| Compound | Symmetry | Functional | ρ [g/cm^3] | Energy above the lowest-energy combination of other phases [meV per atom] | Cohesive energy [eV atom⁻¹] |
|---|---|---|---|---|---|
| Ba3O2(O2) | C2/m | r²SCAN | 5.81 | 4 | 4.96 |
| VYSi | Pnma, #62 | r²SCAN | 4.73 | 54 | 5.11 |